Computed values

MoFe4Cu in F-43m by r²SCAN → lightness (L*) 80, color coordinate a* 1, yellowness (b*) -1, chroma (C*ab) 2
ScZrCu4Al2 in P4/mmm by r²SCAN → lightness (L*) 72, color coordinate a* 4, yellowness (b*) 10, chroma (C*ab) 11
Zr5P2S4 in R-3m by r2SCAN+rVV10 → lightness (L*) 80, color coordinate a* 0.00, yellowness (b*) 16, chroma (C*ab) 16
La3SbSe2 in P-3m1 by r2SCAN+rVV10 → lightness (L*) 57, color coordinate a* 0.00, yellowness (b*) -2, chroma (C*ab) 2
Sc4Ir2Ag in R-3m by r²SCAN → lightness (L*) 74, color coordinate a* 0.00, yellowness (b*) 7, chroma (C*ab) 7
La2Pd5Zn12 in R-3m by r²SCAN → lightness (L*) 82, color coordinate a* 1, yellowness (b*) 7, chroma (C*ab) 7
NiPtZn2 in I4/mmm by r²SCAN → lightness (L*) 79, color coordinate a* 3, yellowness (b*) 0.00, chroma (C*ab) 3
SrYPd4 in F-43m by r²SCAN → lightness (L*) 78, color coordinate a* 3, yellowness (b*) 1, chroma (C*ab) 4
BaPtGeSi2 in I4mm by r²SCAN → lightness (L*) 73, color coordinate a* 2, yellowness (b*) -2, chroma (C*ab) 3
MgAg2Al in P4/mmm by r²SCAN → lightness (L*) 86, color coordinate a* 1, yellowness (b*) -6, chroma (C*ab) 6
CrFeRu2 in P4/mmm by r²SCAN → lightness (L*) 84, color coordinate a* 1, yellowness (b*) -2, chroma (C*ab) 2
Ca3PdAg2 in Cmmm by r²SCAN → lightness (L*) 88, color coordinate a* -2, yellowness (b*) 16, chroma (C*ab) 16
CaAu4Zn2Ga in R-3m by r²SCAN → lightness (L*) 85, color coordinate a* 4, yellowness (b*) -6, chroma (C*ab) 7
Sr2AlSn2 in Ibam by r²SCAN → lightness (L*) 69, color coordinate a* 0.00, yellowness (b*) -10, chroma (C*ab) 10
TaRhP in Pnma by r²SCAN → lightness (L*) 77, color coordinate a* 1, yellowness (b*) 2, chroma (C*ab) 3
BaAg12 in I4/mmm by r²SCAN → lightness (L*) 92, color coordinate a* -1, yellowness (b*) 4, chroma (C*ab) 4